Bi2Ge3O9 (P63/m), Ga-on-Ge substitution, sublattice concentration 1/6 | r²SCANh (remark: doubtful) | net spin moment of the cell 0.499 μB | largest spin moment on one atom 0.059 μB
monoclinic Na3VF6, Hg-on-Na substitution (7-fold site), doped with 16.7% mercury | DFT-PBEsol | net spin moment of the cell 3 μB | largest spin moment on one atom 1.240 μB
Sr3Al3Ge2SbO14 (P321), Sc substituting for Sr, 1 in 6 | optB88-vdW | net spin moment of the cell 1 μB | largest spin moment on one atom 0.290 μB
zinc-blende ZnS, Pd-on-Zn substitution, sublattice concentration 1/16 | vdW-DF-C09 | net spin moment of the cell 2 μB | largest spin moment on one atom 0.853 μB
ordered HfS0.75Se1.25 (Pm), neutral Se vacancy defect (site 2 of 5), simulation box of 24 atoms | optB88-vdW (remark: doubtful: the moment doesn't fit the electron count, so bands are partly filled on this k-mesh) | net spin moment of the cell 1.732 μB | largest spin moment on one atom 0.410 μB
MnPtNi2N (P4/mmm), Fe-on-Mn substitution, sublattice concentration 1/8 | HISS | net spin moment of the cell 7.775 μB | largest spin moment on one atom 3.720 μB
ScAlO3 perovskite (Pnma), Mn substituting for Sc, 1 in 8 | HLE16 | net spin moment of the cell 4 μB | largest spin moment on one atom 4.202 μB
orthorhombic AgCNS (Pnnm), Te-on-Ag substitution, sublattice concentration 1/8 | DFT-r2SCAN | net spin moment of the cell 1 μB | largest spin moment on one atom 0.168 μB
NaSr3RuO6 (R-3c), Mn substituting for Ru, 1 in 4 | DFT-PBEsol (remark: not the ground state) | net spin moment of the cell 11 μB | largest spin moment on one atom 2.416 μB
Ba2Mn2As2O (C2/m), F-on-O substitution, sublattice concentration 1/4 | DFT-r2SCAN (remark: doubtful) | net spin moment of the cell 0.001 μB | largest spin moment on one atom 3.998 μB
cubic CaSiO3 perovskite (Pm-3m), Fe-on-Si substitution, sublattice concentration 1/8 | DFT-r2SCAN | net spin moment of the cell 4 μB | largest spin moment on one atom 3.363 μB
Cs2RbAlCl6 (Fm-3m), neutral Cl interstitial, 30-atom cell | N12 | net spin moment of the cell 1 μB | largest spin moment on one atom 0.443 μB
GaSe (P-6m2), B substituting for Se (site 1 of 2), 1 in 16 | HSE06+D3(BJ) (remark: doubtful) | net spin moment of the cell 1 μB
InAl2NP2 (I-4m2), C substituting for N, 1 in 5 | PBEsol+SOC | net spin moment of the cell 0.966 μB | largest spin moment on one atom 0.269 μB | largest orbital moment on one atom, in size 0.000 μB
Sn2Ge3SiN8 (R3m), neutral Ge vacancy defect, simulation box of 28 atoms | r²SCAN+D3(BJ) | net spin moment of the cell 4 μB | largest spin moment on one atom 0.556 μB
CsLiMnTe2 (I-4m2), neutral interstitial Mn, simulation box of 45 atoms | DFT-PBEsol (remark: not the ground state) | net spin moment of the cell 48 μB | largest spin moment on one atom 4.322 μB
Rb2KVOF5 (I4mm), Ba substituting for Rb, 1 in 6 | DFT-r2SCAN (remark: doubtful: the moment doesn't fit the electron count, so bands are partly filled on this k-mesh) | net spin moment of the cell 2.638 μB | largest spin moment on one atom 1.003 μB
RbAuS2O8 (P-1), neutral interstitial Au, simulation box of 36 atoms | TASK | net spin moment of the cell 1 μB | largest spin moment on one atom 0.559 μB
BaTi2AlO6 (Cm), neutral Ti vacancy (6-fold site), 30-atom cell | r²SCAN+rVV10 | net spin moment of the cell 1 μB
scheelite-type LuVO4, Sr-on-Lu substitution, sublattice concentration 1/4 | DFT-r2SCAN | net spin moment of the cell 1 μB | largest spin moment on one atom 0.163 μB
RbYIn2I6 (R3), neutral In vacancy (site 2 of 2), 30-atom cell | DFT-PBEsol (remark: doubtful: the moment doesn't fit the electron count, so bands are partly filled on this k-mesh) | net spin moment of the cell 0.778 μB | largest spin moment on one atom 0.215 μB
CuInCr4Se8 (I-4m2), As substituting for Se (next to 3 Cr and 1 Cu), 1 in 16 | DFT-HSE06 | net spin moment of the cell 22.97 μB | largest spin moment on one atom 3.098 μB
CuFeCl3Br (P1), neutral Br vacancy defect, simulation box of 24 atoms | DFT-r2SCAN (remark: doubtful) | net spin moment of the cell 0.150 μB | largest spin moment on one atom 3.762 μB
SrRu2IrGa4 (R-3m), Mn-on-Ir substitution, sublattice concentration 1/4 | DFT-r2SCAN (remark: doubtful) | net spin moment of the cell 4.113 μB
GaSF, Cd-on-Ga substitution in a sheet, sublattice concentration 1/12 | BLYP | net spin moment of the cell 1 μB | largest spin moment on one atom 0.240 μB
Ge2VF8 (C2/m), neutral interstitial Ge, simulation box of 33 atoms | r²SCAN+D3(BJ) | net spin moment of the cell 5 μB | largest spin moment on one atom 1.549 μB
In2Al2P3As (P3m1), neutral In vacancy defect (site 2 of 2), simulation box of 32 atoms | DFT-PBEsol (remark: doubtful) | net spin moment of the cell 0.940 μB
KIrS2 (R-3m), neutral Ir vacancy defect, simulation box of 28 atoms | DFT-PBEsol (remark: doubtful: the moment doesn't fit the electron count, so bands are partly filled on this k-mesh) | net spin moment of the cell 0.791 μB | largest spin moment on one atom 0.051 μB
Mn2NiO8, Tc-on-Mn substitution in a sheet, sublattice concentration 1/6 | GAM | net spin moment of the cell 6 μB | largest spin moment on one atom 1.398 μB
CsY2F7 (Cmmm), neutral F vacancy defect (site 1 of 3), simulation box of 40 atoms | DFT-PBEsol | net spin moment of the cell 1 μB | largest spin moment on one atom 0.053 μB
tetragonal LaVO4 (I41/amd), H-on-O substitution, doped with 12.5% hydrogen | DFT-PBEsol | net spin moment of the cell 1 μB | largest spin moment on one atom 0.647 μB
KC2N2I (C2/m), B-on-C substitution, sublattice concentration 1/8 | DFT-PBEsol (remark: doubtful: the cell isn't fully relaxed) | net spin moment of the cell 1 μB | largest spin moment on one atom 0.150 μB